Simulation summary

When the (0 0 1) surface plane of Sc2ZrN3 (Immm) (14.3 Å thick film) is calculated with MS-B86bl (remark: doubtful: it includes the strain energy of another functional's geometry), the γ_surf is 2.58 J m-2.
We ran DFT-r2SCAN on the (10-10) surface plane of ZrAu2Al (P6_3/mmc) (11.5 Å thick film) and found that its work function Φ is 4.04 eV.
We ran DFT-PBEsol on the (100) surface of Ti2RuB2 (P4/mbm) (5.8 Å film) and found that its work function Φ is 3.91 eV.
We ran PBEsol+U on PbFCl-type cerium oxychloride (P4/nmm) and found that its total magnetic moment per atom is 0.33 μB per atom.
We ran r²SCAN+rVV10 on Co2VSiGe (Cmcm) (remark: doubtful: it includes the strain energy of another functional's geometry) and found that its enthalpy of formation is -0.11 eV per atom.
When Nb substituting for Ta in D022 TaAl3 (I4/mmm) (1 in 9) is calculated with DFT-r2SCAN, the mean density of states in a window of roughly ±0.4 eV centred on E_F is 0.155 states/eV per atom.
We ran DFT-HSE06 on a neutral Si vacancy (site 2 of 5) in GeSi5 (Cc) (72-atom cell) and found that its largest atomic spin magnetic moment is 0.231 μB.
We ran GFN1-xTB (tight binding) on SnSi6C4Ge3 (Cm) and found that its mean density of states in a window of roughly ±0.4 eV centred on E_F is 0.119 states/eV per atom.
We ran DFT-r2SCAN on platinum at a substitutional site in hexagonal close-packed nickel (1 of 36 replaced) and found that its substitution energy E_sub is -0.20 eV.
When the (1 1 0) surface plane of SrPt2In3 (Cmcm) (20.2 Å thick film) is calculated with DFT-r2SCAN, the work function Φ is 2.40 eV.
When a neutral tellurium antisite on the cadmium site (site 1 of 4) in Cd4Zn3SeTe6 (R3m) (relative to the pure elements, supercell of 42 atoms) is calculated with SOGGA (remark: doubtful: it includes the strain energy of another functional's geometry), the energy of formation is 2.07 eV.
When AuIn (P6_3/mmc) is calculated with DFT-HSE06, the mean density of states in a window of roughly ±0.4 eV centred on E_F is 0.351 states/eV per atom.
We ran DFT-PBEsol on the (010) surface of CdZnO2 (Pna21) (10.3 Å film) and found that its E_vac − E_CBM is 5.25 eV.
When Sc3Ru2IrAl3 (P-62m) is calculated with r²SCAN+SOC, the volume per atom is 16.9 A^3/atom.
When ordered ZnS0.5Se0.5 (Pm) is calculated with DFT-r2SCAN, the calculated widest band gap in the vicinity of the Fermi level is 2.099 eV and the calculated E_gap (HOMO-LUMO) is 2.099 eV.
When Sn2SiSe2S2 (Cm) is calculated with PBE0 (remark: doubtful: it includes the strain energy of another functional's geometry), the mixing energy relative to Sn2SiSe4 and Sn2SiS4 in the Cm structure is -14.28 meV/atom.
When FeIn2Se4 (I-42m) is calculated with DFT-PBEsol, the volume per atom is 26.7 A^3/atom.
When Cs3RbBr4 (I4/mmm) is calculated with PBE0, the calculated widest band gap in the vicinity of the Fermi level is 6.111 eV and the calculated E_gap (HOMO-LUMO) is 6.111 eV.
We ran r²SCAN+D3(BJ) on a 2D slab of 2H-tin disulfide (3 ML) and found that its average distance from each atom to its closest neighbor is 2.569 Å, its thickness t measured between outermost atomic centres is 14.87 Å and its average layer-to-layer distance is 5.971 Å.
We ran DFT-PBEsol on Pd7AlGe2 (I4/mmm) and found that its C33 is 238.4 GPa, its C44 is 60.80 GPa, its ν (Hill average) is 0.350, its polycrystalline P-wave velocity is 5.039 km/s, its v_t (polycrystal) is 2.422 km/s and its elastic Debye temperature θ_D is 326.4 K.
When a neutral Cd vacancy (site 1 of 4) in Cd4SeTe3 (Pc) (32-atom cell) is calculated with DFT-r2SCAN (remark: doubtful: the moment doesn't fit the electron count, so bands are partly filled on this k-mesh), the total magnetic moment per cell is 0.552 μB and the largest atomic spin magnetic moment is 0.075 μB.
We ran r²SCAN+rVV10 on CaMg2AsSb (P3m1) and found that its calculated bandgap is 1.36 eV.
We ran CAM-B3LYP on Pb2SiGeO6 (Fm-3m) and found that its calculated bandgap is 4.79 eV.
We ran DFT-HSE06 on the (11-20) surface plane of NiAg2Al5 (R3m) (7.1 Å thick film) (remark: doubtful: the cells may differ in a second way, such as a distortion that only some of them made, so their differences needn't come from the stated change) and found that its work function Φ is 4.15 eV.
When a silicon dopant on a gallium site (site 2 of 3) in HfRh4Ga3 (P4/mmm) (1 of 12 replaced) is calculated with DFT-r2SCAN, the lattice parameter along the a axis is 4.173 Å, the unit-cell parameter c is 6.602 Å, the mean distance between the dopant and its 14 nearest neighbours is 2.844 Å and the relative change in mean atomic volume is -0.241 %.
When a (001) thin film of Ba2CoN2 (≈13-Å-thick layer with the outermost N substituted by C, indices in the ordered crystal's lattice basis) is calculated with DFT (LDA), the E_vac − E_CBM is 2.45 eV.
We ran DFT-r2SCAN on MnNi3Ga (C2/c) and found that its mean density of states in a window of roughly ±0.2 eV centred on E_F is 0.648 states/eV per atom, its spin polarisation near the Fermi level is -34.78 % and its largest atomic spin magnetic moment is 3.600 μB.
When a sulfur dopant on an arsenic site (site 3 of 3) in In4Ga4As3Sb5 (Pmm2) (1 of 6 replaced) is calculated with DFT (LDA) (remark: doubtful: it includes the strain energy of another functional's geometry), the substitution energy E_sub is -0.25 eV.
We ran DFT (LDA) on the (1 0 1) surface plane of MgCu2Zn4 (I4/mmm) (7.7 Å thick film) (remark: doubtful: it includes the strain energy of another functional's geometry) and found that its γ_surf is 1.47 J m-2.
When a (110) thin film of Fe4Ge (around 9 angstroms thick, outermost iron swapped out for osmium) is calculated with HSEsol, the total magnetic moment per atom is 1.76 μB per atom.
When LaC8 (P6/mmm) is calculated with DFT (LDA), the mean density of states in a window of roughly ±0.2 eV centred on E_F is 0.197 states/eV per atom.
We ran DFT-HSE06 on a hafnium dopant on a tin site in chalcopyrite zinc tin phosphide (1 of 8 replaced) and found that its calculated widest band gap in the vicinity of the Fermi level is 1.787 eV and its calculated E_gap (HOMO-LUMO) is 1.787 eV. Experiment gives undoped ZnSnP2 (I-42d) a band gap of 1.45 eV (298 K).